First-principles data

At the r2SCAN+rVV10 level, a (1 1 0) slab of NiTaO4 (space group I4_1md) (slab thickness = 9.3 Å) shows an IP of 7.83 eV.

According to optB88-vdW, the (100) surface of OsSbTe (space group P21/c) (12.1 Å film) has an IP of 4.81 eV.

According to N12, a (0 0 1) slab of Ca3TaN3 (space group Cmcm) (slab thickness = 12.7 Å) has an IP of 2.80 eV.

According to r2SCAN meta-GGA, a (1 1 0) slab of BaScCuTe3 (space group P2_1/m) (slab thickness = 7.6 Å) has an IP of 4.22 eV.

At the HISS+SOC level, the (100) surface of CsKPdH4 (space group I-4m2) (15.2 Å film) shows an IP of 5.64 eV.

At the vdW-DF2 level, a (10-10) slab of Cs2SnCl6 (space group P-3m1) (slab thickness = 12.5 Å) shows an IP of 6.66 eV.

At the HISS level, a freestanding sheet of SbAsO3 shows an IP of 7.07 eV.

According to r2SCAN+rVV10, Se substituting for Br (next to 1 Ca and 2 Pb) in a sheet of Ca2PbBr6 (1 in 18) has an IP of 6.75 eV.